{"compound": "amorphous HfO2 with a surface fluorine density of 6.7 nm⁻²", "system": "O atom (bonded to H and C, and to Hf of the surface; donating an H bond to O) of intact adsorbed acetylacetone (enol), θ = 0.84 nm⁻²", "method": "r2SCAN+rVV10", "remark": "one small patch, and a learned potential made the glass; the surface is metastable, as it has a lower form", "bond length O-H [Å]": 1.00, "bond length O-C [Å]": 1.33, "bond length O-Hf (to the surface) [Å]": 2.80, "hydrogen-bond length from H to its acceptor (donated to O) [Å]": 1.66, "height above the adsorbate-free surface's top heavy atom [Å]": -1.6}